First-principles data

Task: estimate the PBE0-D3(BJ)//ωB97X-D3(BJ) result for the gas-phase ligand exchange BBr(CH3)2 + Al(CH3)3 → B(CH3)3 + Al(CH3)2Br (remark: not checked against measurements).
Answer: ΔrH(298 K) -84.8 kJ/mol

Task: estimate the ωB97M-V//ωB97X-D3(BJ) result for the protolytic elimination of HCl from WO₂(OH)Cl + H₂O to form WO₂(OH)₂ in the gas phase (remark: this method missed its lab check on transition metals' reaction enthalpies).
Answer: ΔrH(298 K) 15.2 kJ/mol, Gibbs free energy of the products relative to the reactants at 100 °C and 1 bar 18.9 kJ/mol, Gibbs free energy of the products relative to the reactants at 200 °C and 1 bar 19.6 kJ/mol, Gibbs free energy of the products relative to the reactants at 300 °C and 1 bar 20.2 kJ/mol and Gibbs free energy of the products relative to the reactants at 400 °C and 1 bar 20.7 kJ/mol